Calculated properties

We ran DFT-HSE06 on rhombohedral CoPt<sub>3</sub>(11-20) in No. 166 (thickness t = 5.4 Å) (remark: doubtful: it includes the strain energy of another functional's geometry) and found that its surface energy σ is 2.17 J/m2.

We ran DFT-HSE06 on Pb<sub>Al</sub> in cryolite (Na<sub>3</sub>AlF<sub>6</sub>) (on 1 of 4 sublattice sites) and found that its a-axis lattice constant is 5.472 Å, its b-axis lattice constant is 5.727 Å, its unit-cell parameter c is 9.703 Å, its mean distance between the dopant and its 6 nearest neighbours is 2.204 Å and its change in cell volume per atom is 6.551 %.